| crystal | symmetry | case | method | remark | highest Γ-point phonon frequency [cm⁻¹] |
|---|---|---|---|---|---|
| RbIBr6 | R-3m, #166 | - | PET-MAD-S 1.6 (machine-learned potential) | without LO-TO splitting | 234 |
| Ir6NiRu | Cmmm | - | MACE-MPA-0 (machine-learned potential) | without LO-TO splitting | 196 |
| InCo2Mn | Fm-3m, #225 | - | hybrid DFT (HSE06) | doubtful; without LO-TO splitting | 220 |
| ytterbium dodecaboride (YbB12) | Fm-3m, #225 | on the lattice of PuB12 | DFT-PBEsol | without LO-TO splitting | 1063 |
| FeCo2Ni9 | P4/mmm | - | DFT (r2SCAN) | without LO-TO splitting | 294 |
| NiCu2Pt5 | R-3m, #166 | - | MACE-MPA-0 (machine-learned potential) | without LO-TO splitting | 212 |
| Zr3Pt4P4 | I-42m | - | PET-OMat-S (machine-learned potential) | without LO-TO splitting | 300 |
| Nb2Cu2O7 | C2/m, #12 | - | MACE-MPA-0 (machine-learned potential) | without LO-TO splitting | 856 |
| Zn2Ba2As2O | I4/mmm, #139 | - | MACE-MPA-0 (machine-learned potential) | without LO-TO splitting | 288 |
| C6Al2Cl10N2S4 | P-1, #2 | at 1 GPa | r²SCAN+D3(BJ) | without LO-TO splitting | 1545 |
| SrLi2SiTe4 | I222 | - | SOGGA | without LO-TO splitting | 356 |
| RhSmP | I4_1md, #109 | - | PET-OMat-S (machine-learned potential) | without LO-TO splitting | 348 |